When an O atom (neighbours Ga at 1.85 Å (which has 4 O), Ga at 1.85 Å (3 O), In at 2.14 Å (5 O); 2.66 Å from the defect) at an O vacancy (charge +1; the missing O was bonded to 1 In, 1 Ga and 1 Zn; nearest metals Zn at 1.9 Å, Ga at 2.0 Å, In at 2.6 Å, Ga at 2.6 Å and In at 2.9 Å) in amorphous InGaZnO$_{4}$ (a-InGaZnO$_{4}$) is calculated with HSE06 on r²SCAN geometries (remark: not checked against measurements; a learned potential made the glass; it may ionize in a larger cell; this form is never the stable one in HSE06), the isotropic ¹⁷O hyperfine coupling is -54.7 MHz, the principal ¹⁷O hyperfine value (smallest in size) is -44.3 MHz, the principal ¹⁷O hyperfine value (middle in size) is -45.0 MHz and the principal ¹⁷O hyperfine value (largest in size) is -74.9 MHz.